Calculated properties

| Compound | Symmetry | Case | Functional | Remark | Result |
|---|---|---|---|---|---|
| In2Ga2PSb3 | No. 8 | P_Sb^0 defect (site 6 of 6), 48-atom supercell, referenced to the pure elements | LDA | doubtful: it includes the strain energy of another functional's geometry | formation energy E_f 0.19 eV |
| LiCuGa2Se4 | I-42m | - | PBEsol | - | arithmetic mean of the Voigt and Reuss shear moduli 23.56 GPa; aggregate Young's modulus Y (VRH) 61.87 GPa; elastic modulus C11 75.01 GPa; elastic modulus C12 47.15 GPa; elastic modulus C13 44.07 GPa; elastic modulus C33 76.42 GPa |
| intermetallic CoPtCu (100) | No. 107 | d_slab = 5.3 Å | EAM (force field) | - | γ_surf 2.45 J/m2 |
| Na4GaI5 | C2/m | - | PET-OMat-S (machine-learned potential) | - | formation energy per atom -1.19 eV atom⁻¹ |
| LaYIr2P2O2 | No. 99 | S_P defect (site 1 of 2), 1 in every 8 substituted | HSE06 | - | mean density of states in a window of roughly ±0.4 eV centred on E_F 0.134 states/eV per atom |
| intermetallic IrPd3 (100) | No. 139 | d_slab = 7.8 Å | HSE06 | doubtful: it includes the strain energy of another functional's geometry | γ_surf 1.84 J/m2 |
| phenacite-type Ge3N4 | - | Be_Ge defect, 1 in every 18 substituted | r²SCAN | doubtful: two programs disagree under PBEsol | total magnetic moment per cell 2 μB |
| niobium nickel germanide (NbNiGe) | No. 139 | (001) facet, d_slab = 6.4 Å | PBEsol | - | γ_surf 2.26 J/m2 |
| strontium gold nitride (Sr2AuN) | No. 166 | - | r2SCAN+SOC | doubtful: it includes the strain energy of another functional's geometry | formation energy per atom -0.72 eV atom⁻¹ |
| CrB-type TaB | - | Cl_B defect, 25% Cl-doped | SCAN | - | mean density of states in a window of roughly ±0.4 eV centred on E_F 0.342 states/eV per atom |
| InAl3N2P2 | No. 6 | Sn_In defect, 1 in every 4 substituted | PET-OMat-S (machine-learned potential) | - | substitution energy E_sub 0.54 eV |
| Mg3Cd3STe5 | No. 156 | V_Te^0 defect (site 3 of 5), 48-atom supercell, referenced to the pure elements | r2SCAN+D4 | - | formation energy E_f 3.69 eV |
| Zr3CoSi3 | C2/m | neutral Zr vacancy (10-fold site), 42-atom cell | r²SCAN | - | average outward breathing displacement of the defect's nearest neighbours -0.044 Å; maximum host-atom displacement Δr_max 0.177 Å |
| SrHf3N4 | P63/mmc | neutral Sr interstitial, 48-atom cell | optPBE-vdW | - | mean density of states in a window of roughly ±0.4 eV centred on E_F 0.227 states/eV per atom |
| Nb3As2P | Imm2 | - | PBEsol | - | calculated bandgap energy 0.00 eV |
| niobium palladium silicide (Nb2PdSi2) | No. 127 | (100) facet, d_slab = 12.8 Å | r2SCAN+SOC | - | mean density of states in a window of roughly ±0.2 eV centred on E_F 0.662 states/eV per atom |
| intermetallic Pt2Ga3 | No. 12 | - | r²SCAN | - | mean density of states in a window of roughly ±0.4 eV centred on E_F 0.223 states/eV per atom |
| rubidium platinum selenide (RbPt2Se3) | No. 166 | V_Pt^0 defect (4-fold site), 24-atom supercell, referenced to the pure elements | AM05 | doubtful: it includes the strain energy of another functional's geometry | formation energy E_f 1.39 eV |
| gold gallium telluride (Au2GaTe3) | No. 9 | I_Te defect (site 3 of 3), 1 in every 18 substituted | MACE-MPA-0 (machine-learned potential) | - | substitution energy E_sub -0.25 eV |
| PtTa2Te2Se4 | C2/m | - | rVV10 | - | mean density of states in a window of roughly ±0.4 eV centred on E_F 0.199 states/eV per atom; ΔH_mix relative to PtTa2Se6 (C2/m) and PtTa2Te6 (C2/m) -6.957 meV per atom |
| USeO5 | No. 11 | 2D form, 1L | HSE06+D3(BJ) | - | calculated smallest valence-to-conduction band gap at the same k-point 4.437 eV |
| B4N3P | No. 38 | P_B^0 defect (next to 2 N), 64-atom supercell, referenced to the pure elements | PBEsol | - | formation energy E_f 5.82 eV |
| KAgInCl6 | C2 | (100) surface, 10.4 Å film | LDA | doubtful: it includes the strain energy of another functional's geometry | γ_surf 0.25 J/m2 |
| β-V2O5 | - | - | r2SCAN+D3(BJ) | - | hole conductivity effective mass (directional harmonic mean) 2.352 m_0 |
| intermetallic Pd5Au7 | No. 12 | - | mBEEF | doubtful: it includes the strain energy of another functional's geometry | formation energy per atom -0.07 eV atom⁻¹ |
| Zr3NbC4 | Cmmm | - | r2SCAN+SOC | - | mean density of states in a window of roughly ±0.4 eV centred on E_F 0.231 states/eV per atom |
| Au2AsPO8 | No. 5 | - | PBEsol | - | conduction-band effective mass 2.50 m_0 |
| intermetallic Nb2Pd (100) | No. 140 | d_slab = 9.5 Å | LDA | - | calculated bandgap energy 0.00 eV |
| lanthanum rhodium germanide (La8RhGe5) | No. 82 | N_i^0 defect, supercell of 28 atoms | PBEsol+DMFT | - | maximum PM-phase persistent d-shell moment 0.024 μB; instantaneous d-shell moment (maximum over sites) 1.228 μB |
| InSiS3 | - | Si_In^0 defect in a sheet, 30-atom supercell, referenced to the pure elements | r²SCAN | - | formation energy E_f 1.48 eV |
| CsRbOsO4 | I-4 | K substituting for Rb, 1 in 4 | r²SCAN | - | substitution energy E_sub 0.00 eV |
| MnCuSn2S6 | Pm | - | HSE06 | - | net spin moment 0.44 μB per atom |